Compound & Space group & Case & Method & Remark & Result \\
\hline
As-terminated In0.5Ga0.5As(001) capped with Al2O3 & - & added O atom (bonded to 1 H at 0.96 Å and 2 Al at 1.84 to 2.05 Å; 0.7 Å into the amorphous Al2O3 from the interface) at an As dangling bond (backed by one Al, one Ga and one In) with added OH (charge -1; spin moment 1 μB; 0.1 Å into the In0.5Ga0.5As from the interface) in a stack & PBEsol ΔSCF on HSE06 geometries & atoms' shifts narrowly missed their lab check; one small model of the interface; the alloy is an ordered stand-in; the mean of any spin-split line; the passivant doesn't stay bonded at the defect; the defect has rebonded away from its first site & O 1s binding energy shift relative to the average inside the defect-free amorphous Al2O3 -0.40 eV \\
SiO2 on InGaZnO4 (both amorphous) & - & O atom (bonded to 2 Zn at 1.93 to 2.03 Å, 1 Ga at 1.95 Å and 1 In at 2.04 Å; 2.6 Å from the defect's centre; 3.4 Å into the amorphous InGaZnO4 from the interface) at an O vacancy with added Cl (charge +1; 3.3 Å into the amorphous InGaZnO4 from the interface) in a stack & PBEsol ΔSCF on HSE06 geometries & atoms' shifts narrowly missed their lab check; one small model of the interface; includes a wider rearrangement of the stack & O 1s binding energy shift relative to the average inside the defect-free amorphous InGaZnO4 0.99 eV; O 1s ΔBE (initial-state part, ref. mean BE inside a-InGaZnO4 without the defect) 0.93 eV; final-state contribution to the O 1s core-level shift relative to the mean line inside defect-free amorphous InGaZnO4 0.06 eV \\
non-crystalline In–Ga–Zn oxide with [In]:[Ga]:[Zn] = 1:3:2 & - & O atom (neighbours Ga at 1.85 Å (which has 4 O), Ga at 1.90 Å (4 O), Zn at 1.92 Å (4 O); 2.28 Å from the defect) at an O vacancy (charge 0; the missing O was bonded to 1 In, 1 Ga and 2 Zn; nearest metals In at 1.5 Å, Zn at 1.8 Å, Ga at 2.0 Å, Zn at 2.5 Å and Ga at 3.6 Å) & HSE06 ΔSCF on r2SCAN geometries & not checked against measurements; a learned potential made the glass & O 1s core-level binding energy shift relative to the O average in the defect-free film 0.12 eV \\
amorphous HfO2 with 6.7 OH per nm² & - & O atom (in C4H10O3P; bonded to P, and to Hf of the surface) of reacted BuPO3H2 (split into C4H10O3P (on Hf) and H (on O)), coverage 0.42 per nm² & PBEsol ΔSCF on r2SCAN+rVV10 geometries & not checked against measurements; one small patch, and a learned potential made the glass; other products may be lower & core-level O 1s binding-energy shift (relative to O bonded to P in gaseous BuPO3H2) -1.02 eV \\
orthorhombic Hf0.5Zr0.5O2(100) slab supported on non-crystalline SiO2 & - & O atom (bonded to 2 Si at 1.61 to 1.62 Å with an angle of 132°; 2.2 Å from the defect's centre; 5.7 Å into the amorphous SiO2 from the other interface) at an O vacancy (charge 0; 5.8 Å into the amorphous SiO2 from the interface) in a stack & r2SCAN ΔSCF on HSE06 geometries & atoms' shifts narrowly missed their lab check; one small model of the interface; the alloy is an ordered stand-in; includes this model's interface dipole & O 1s core-level binding-energy shift relative to the mean line inside the defect-free orthorhombic Hf0.5Zr0.5O2 1.66 eV \\
m-phase HfO2(001) on an amorphous SiO2 layer & - & O atom (bonded to 3 Si at 1.73 to 1.89 Å; 5.3 Å from the defect's centre; 2.9 Å into the amorphous SiO2 from the interface) at an O vacancy (charge +2; 3.4 Å into the amorphous SiO2 from the interface) in a stack & r2SCAN ΔSCF on HSE06 geometries & atoms' shifts narrowly missed their lab check; one small model of the interface; atoms move off their sites & defect-induced shift in the O 1s binding energy of the same atom 2.89 eV \\
amorphous In-Zn-O with In:Zn = 1:2 & - & O atom (neighbours Zn at 1.93 Å (which has 4 O), In at 2.06 Å (5 O), In at 2.14 Å (6 O); 3.21 Å from the defect) at an O vacancy holding one H (charge +1; as H on metal; the missing O was bonded to 3 Zn; nearest metals Zn at 1.7 Å, Zn at 1.8 Å, Zn at 2.7 Å, Zn at 2.9 Å and Zn at 3.2 Å) & HSE06 ΔSCF on r2SCAN geometries & not checked against measurements; a learned potential made the glass; without the cell's charged background, about 0.2 eV higher per unit of positive charge & O 1s core-level binding energy shift relative to the O average in the defect-free film -0.91 eV \\
NH-terminated TiN(111) (1 ML of NH on the sites of the next N layer) & - & O atom (bonded to Ti of the surface; accepting an H bond from N) of reacted O3 (split into HO2 (with H from the slab, on Ti) and O (on Ti)), coverage 1.08 per nm² & RPBE ΔSCF on r2SCAN+rVV10 geometries & not checked against measurements; an idealized termination; other products may be lower & O 1s XPS BE shift (ref. O bonded to O in O3 gas, adsorbate-free surface WF added) -10.49 eV \\
amorphous In-Ga-Zn oxide (In:Ga:Zn = 2:1:1) & - & O atom (neighbours Ga at 1.87 Å (which has 4 O), In at 2.14 Å (6 O), In at 2.24 Å (5 O), In at 2.32 Å (4 O); 2.65 Å from the defect) at an O vacancy with one H 2.9 Å away (charge -1; as H on metal; the missing O was bonded to 2 In, 1 Ga and 1 Zn; the metals nearest to the vacant site are Ga at 1.6 Å, In at 1.9 Å, Zn at 2.3 Å, In at 2.3 Å and Zn at 3.0 Å) & LAK ΔSCF on r2SCAN geometries & not checked against measurements; a learned potential made the glass; it may ionize in a larger cell; metals trap two of the electrons, and in HSE06 such forms are almost never as stable as charge +1; without the cell's charged background, about 0.2 eV higher per unit of positive charge & O 1s core-level binding energy shift relative to the O average in the defect-free film -0.35 eV \\
HfO2/SiO2 on Si(110) & - & O atom (bonded to 3 Hf at 2.02 to 2.29 Å; 2.5 Å from the defect's centre; 4.5 Å into the amorphous HfO2 from the SiO2/HfO2 interface nearest the channel's lower face) at an O vacancy (charge 0; 4.8 Å into the amorphous HfO2 from the SiO2/HfO2 interface nearest the channel's upper face) in a stack & r2SCAN ΔSCF on HSE06 geometries & atoms' shifts narrowly missed their lab check; one small model of the interface; includes this model's interface dipole & EB(O 1s) − mean EB(O 1s, interior of defect-free a-SiO2 on the upper channel face) -1.62 eV \\
HfZrO4 & Pc & Ti on Hf's site next to Y on Hf's site, polar orthorhombic phase, Hf and Zr in alternate (001) planes, charge -1, atom: O with 1 Ti at 1.82 Å, 1 Zr at 2.24 Å and 1 Y at 2.34 Å, 1.8 Å from the defect & PBEsol ΔSCF on r2SCAN geometries & such values missed their lab check & ΔEB(O 1s) relative to the same site in the perfect lattice -0.18 eV; O 1s binding energy minus its site-averaged value in the defect-free lattice -0.41 eV \\
SiO2 film on Si3N4 & - & O atom (bonded to 2 Si at 1.61 Å with an angle of 149°; 4.4 Å from the defect's centre; 3.8 Å into the amorphous SiO2 from the interface) at a Si dangling bond (backed by two N and one O) with added O (charge -1; 0.1 Å into the amorphous Si3N4 from the interface) in a stack & r2SCAN ΔSCF on HSE06 geometries & atoms' shifts narrowly missed their lab check; one small model of the interface; a lower structure may be missing & O 1s binding energy shift relative to the average inside the defect-free amorphous SiO2 -0.51 eV \\
amorphous In-Ga-Zn oxide (In:Ga:Zn = 1:4:1) & - & O atom (neighbours Zn at 1.92 Å (which has 3 O), In at 1.99 Å (5 O), In at 2.15 Å (6 O); 2.84 Å from the defect) at interstitial H (charge -1; as H on metal; nearest metals Zn at 1.7 Å, Zn at 1.7 Å, Ga at 2.6 Å, Ga at 3.1 Å and In at 3.3 Å) & r2SCAN ΔSCF & not checked against measurements; a learned potential made the glass; usually not the lowest form at this charge; without the cell's charged background, about 0.2 eV higher per unit of positive charge & O 1s core-level binding energy shift relative to the O average in the defect-free film -0.93 eV \\
amorphous HfO2 between TiN(001) electrodes & - & O atom (bonded to 3 Hf at 1.99 to 2.19 Å; 2.2 Å from the defect's centre; 3.6 Å into the amorphous HfO2 from the electrode's outer plane) at interstitial F (1.7 Å into the amorphous HfO2 from the electrode's outer plane) in a stack & r2SCAN ΔSCF & atoms' shifts narrowly missed their lab check; one small model of the interface; the stack has a lower, rebuilt form; includes a wider rearrangement of the stack; atoms move off their sites & defect-induced shift in the O 1s binding energy of the same atom -0.19 eV \\
amorphous In-Ga-Zn oxide (In:Ga:Zn = 3:1:1) & - & O atom (neighbours Ga at 1.93 Å (which has 5 O), In at 2.07 Å (6 O), In at 2.19 Å (6 O)), defect-free, quenched sample 7 & r2SCAN ΔSCF & not checked against measurements; a learned potential made the glass & O 1s core-level binding energy shift relative to the O average in the defect-free film -0.71 eV \\
amorphous InGaZnO4 with 6.9 OH groups/nm² & - & O atom (in C4H13N2OTi; bonded to H and Ti; donating an H bond to O) of the adsorbed product of the step O-Ti(NMe2)3* + H2O → O-Ti(NMe2)2(OH)* + HNMe2 (earlier: Ti(NMe2)4 binds at O-H and loses NMe2 as HNMe2), coverage 0.86 per nm² & PBEsol ΔSCF on r2SCAN+rVV10 geometries & not checked against measurements; one small patch, and a learned potential made the glass; the surface is metastable, as it has a lower form; the product may have lower forms & EB(O 1s) − EB(O 1s of O bonded to 2 H in gas-phase H2O) -4.47 eV \\
SiO2 on Si(110) & - & O atom (bonded to 2 Si at 1.60 to 1.72 Å with an angle of 138°; 3.4 Å from the defect's centre; 0.1 Å into the amorphous SiO2 from the interface) at interstitial H (charge -1; 2.6 Å into the Si from the interface) in a stack & PBEsol ΔSCF on HSE06 geometries & atoms' shifts narrowly missed their lab check; one small model of the interface & O 1s binding energy shift relative to the average inside the defect-free amorphous SiO2 -2.17 eV; O 1s ΔBE (initial-state part, ref. mean BE inside a-SiO2 without the defect) -0.96 eV; final-state contribution to the O 1s core-level shift relative to the mean line inside defect-free amorphous SiO2 -1.21 eV \\
hydroxylated hexagonal La2O3(0001) (10.0 OH/nm²) & - & surface O atom (bonded to 3 La, and to Hf of the adsorbate; 0.3 Å below the adsorbate-free surface's top heavy atom) beside the adsorbed product of the step O-H* + O-Hf(C5H5)(NMe2)2* → (O)2Hf(C5H5)(NMe2)* + HNMe2 (earlier: HfCp(NMe2)3 binds at O-H and loses NMe2 as HNMe2), coverage 0.83 per nm² & r2SCAN ΔSCF on r2SCAN+rVV10 geometries & its lab check passed, but had no case like this; one of several forms of this termination; the surface is metastable, as it has a lower form; the substrate's O line converged slowly; the product may have lower forms; a little less sure, as it converged slowly & O 1s binding energy shift relative to the substrate peak 0.98 eV; core-hole screening contribution to the O 1s BE shift relative to the substrate signal 0.23 eV \\
HfO2 on InGa3Zn2O8 (both amorphous) & - & O atom (bonded to 1 Zn at 2.06 Å and 3 Hf at 2.15 to 2.20 Å; 4.7 Å from the defect's centre; 2.6 Å into the amorphous HfO2 from the interface) at an O vacancy (charge +2; 5.8 Å into the amorphous HfO2 from the interface) in a stack & HSE06 ΔSCF & atoms' shifts narrowly missed their lab check; one small model of the interface & O 1s binding energy shift relative to the average inside the defect-free amorphous HfO2 1.03 eV \\
amorphous In-Zn-O with In:Zn = 5:1 & - & O atom (of those within 4 Å) whose 1s level changes most at an O vacancy (charge +2) & r2SCAN ΔSCF & not checked against measurements; a learned potential made the glass; without the cell's charged background, about 0.2 eV higher per unit of positive charge; some sites aren't minima in HSE06; some sites include a lasting rearrangement of the glass & average O 1s binding energy shift of 34 sites with respect to the O average in the defect-free film 0.33 eV; O 1s core-level shift (CLS) from the mean O 1s BE of the defect-free film, minimum across 34 sites -0.76 eV; maximum ΔEB(O 1s) over 34 sites, referenced to the mean for O in the defect-free film 1.04 eV; ΔBE(O 1s) vs. the defect-free film's O mean, avg. of the 4 sites bonded to 2 In + 1 Zn 0.04 eV; O 1s core-level shift (CLS) averaged over the 7 sites with 3 In as bonded neighbours and referenced to the mean O binding energy in the defect-free film 0.16 eV; ΔBE(O 1s) vs. the defect-free film's O mean, avg. of the 8 sites bonded to 3 In + 1 Zn 0.44 eV \\
Hf0.5Zr0.5O2/SiO2/Si(001) & - & O atom (bonded to 2 Si at 1.60 to 1.62 Å with an angle of 131°; 5.0 Å from the defect's centre; 2.5 Å into the amorphous SiO2 from the SiO2/Hf0.5Zr0.5O2 interface nearest the channel's lower face) at an O vacancy (charge +2; 0.9 Å into the amorphous Hf0.5Zr0.5O2 from the SiO2/Hf0.5Zr0.5O2 interface nearest the channel's lower face) in a stack & PBEsol ΔSCF on HSE06 geometries & atoms' shifts narrowly missed their lab check; one small model of the interface; includes a wider rearrangement of the stack; atoms move off their sites & defect-induced shift in the O 1s binding energy of the same atom -0.25 eV; initial-state contribution to the O 1s core-level shift relative to the same atom without the defect -0.38 eV; final-state component of the O 1s CLS vs. the same atom in the defect-free cell 0.13 eV \\
α-quartz SiO2(0001) with 9.7 geminal silanols per nm² & - & O atom (in a molecule with no bond to the surface; bonded to H and C; accepting an H bond from O, donating an H bond to O) of intact adsorbed iPrOH, coverage 0.70 per nm² & HSE06 ΔSCF on r2SCAN+rVV10 geometries & not checked against measurements & ΔEB O 1s vs. gas-phase iPrOH O bonded to H and C -0.28 eV \\
heterostructure of Al2O3 on 4H-SiC with (0001) substrate orientation & - & O atom (bonded to 1 H at 0.96 Å and 2 Al at 1.82 to 1.98 Å; bonded to the added H; 3.2 Å into the amorphous Al2O3 from the interface at the Si face (0001) of 4H-SiC) at interstitial H (charge +1; 4.0 Å into the amorphous Al2O3 from the interface at the Si face (0001) of 4H-SiC) in a stack & r2SCAN ΔSCF on HSE06 geometries & atoms' shifts narrowly missed their lab check; one small model of the interface & O 1s binding energy shift relative to the average inside the defect-free amorphous Al2O3 2.21 eV \\
tetragonal SnO & - & potassium–hydrogen defect pair (K_Sn–H_i), charge 0, atom: O with 3 Sn at 2.14 to 2.16 Å and 1 K at 2.60 Å, 2.6 Å from the defect & r2SCAN ΔSCF & such values missed their lab check & O 1s core-level binding energy shift from the defect-free crystal -0.39 eV; initial-state term of ΔEB(O 1s) (defective minus perfect crystal) -0.53 eV; screening contribution to the O 1s binding-energy shift with respect to the pristine crystal 0.14 eV \\
GaN(0001), with NH2 on three in four of the top Ga atoms and NH3 on the rest & - & O atom (in C5HF6O2, which has no bond to the surface; bonded to C; accepting an H bond from N; one of 2 alike) of reacted hexafluoroacetylacetone (enol) (split into C5HF6O2 (with no bond to the surface) and H (on N)), coverage 0.95 per nm² & HSE06 ΔSCF on r2SCAN+rVV10 geometries & not checked against measurements; the slab has an unscreened polarization field; other products may be lower & O 1s chemical shift relative to O bonded to C in gas-phase Hhfac -3.72 eV \\
amorphous Ga-Zn-O with Ga:Zn = 5:1 & - & O atom (neighbours Ga at 1.85 Å (which has 4 O), Ga at 1.90 Å (4 O), Ga at 1.91 Å (5 O); 2.31 Å from the defect) at an O vacancy with one H 2.1 Å away (charge -1; as H on metal; the missing O was bonded to 3 Ga; the metals nearest to the vacant site are Ga at 1.5 Å, Ga at 1.7 Å, Ga at 2.5 Å, Ga at 3.5 Å and Zn at 3.5 Å) & LAK ΔSCF on r2SCAN geometries & not checked against measurements; a learned potential made the glass; metals trap two of the electrons; without the cell's charged background, about 0.2 eV higher per unit of positive charge & O 1s core-level binding energy shift relative to the O average in the defect-free film -0.59 eV \\
zircon-type ZrSiO4 & - & fluorine–vacancy defect pair (F_O–Va_O), charge +3, atom: O with 2 Si at 1.69 to 1.72 Å and 2 Zr at 2.38 to 2.53 Å, 1.7 Å from the defect & PBEsol ΔSCF on r2SCAN geometries & such values missed their lab check & O 1s core-level binding energy shift from the defect-free crystal 2.78 eV \\
non-crystalline In–Ga–Zn oxide with [In]:[Ga]:[Zn] = 10:1:1 & - & O atom (of a hydroxyl; neighbours In at 2.19 Å (which has 6 O), In at 2.20 Å (4 O); H at 0.992 Å; 0.99 Å from the defect) at interstitial H (charge -1; as a hydroxyl; nearest metals In at 2.7 Å, In at 2.8 Å, In at 2.8 Å, In at 3.0 Å and In at 3.0 Å) & HSE06 ΔSCF on r2SCAN geometries & a learned potential made the glass; metals trap two of the electrons, and in HSE06 such forms are almost never as stable as charge +1; includes a lasting rearrangement of the glass; without the cell's charged background, about 0.2 eV higher per unit of positive charge & O 1s core-level binding energy shift relative to the O average in the defect-free film 0.49 eV \\
amorphous Ga-Zn oxide (Ga:Zn = 1:1) & - & O atom (neighbours Ga at 1.84 Å (which has 3 O), Ga at 1.87 Å (4 O), Zn at 2.09 Å (4 O); 2.07 Å from the defect) at an O vacancy holding one H (charge +1; as H on metal; the missing O was bonded to 2 Ga and 1 Zn; nearest metals Ga at 1.5 Å, Ga at 2.1 Å, Zn at 2.3 Å, Ga at 3.3 Å and Ga at 3.4 Å) & r2SCAN ΔSCF & not checked against measurements; a learned potential made the glass; without the cell's charged background, about 0.2 eV higher per unit of positive charge & O 1s core-level binding energy shift relative to the O average in the defect-free film 0.07 eV \\
Si(111), with one Cl on each top Si atom & - & O atom (bonded to 2 Si of the surface; one of 2 alike) of reacted RuO4 (split into ClO2Ru (with Cl from the slab, on Si) and 2 × O (on Si)), coverage 0.87 per nm² & HSE06 ΔSCF on r2SCAN+rVV10 geometries & not checked against measurements; other products may be lower & O 1s binding energy shift relative to O bonded to Ru in gas-phase RuO4 -2.70 eV \\
monoclinic ZrO2 & - & aluminum–hafnium defect pair (Al_Zr–Hf_Zr), charge -1, atom: O with 1 Al at 1.86 Å, 1 Zr at 2.03 Å and 1 Hf at 2.14 Å, 1.9 Å from the defect & PBEsol ΔSCF on r2SCAN geometries & such values missed their lab check & ΔEB(O 1s) relative to the same site in the perfect lattice -0.21 eV; O 1s binding energy minus its site-averaged value in the defect-free lattice -0.44 eV \\
Ge(001)–SiO2 interface & - & O atom (bonded to 1 P at 1.61 Å and 1 Si at 1.64 Å with an angle of 140°; bonded to the added P; 0.8 Å into the amorphous SiO2 from the interface) at a Ge dangling bond (backed by two Ge and one O) with P in place of the Ge (charge 0; 0.6 Å into the Ge from the interface) in a stack & HSE06 ΔSCF & atoms' shifts narrowly missed their lab check; one small model of the interface & defect-induced shift in the O 1s binding energy of the same atom 0.91 eV \\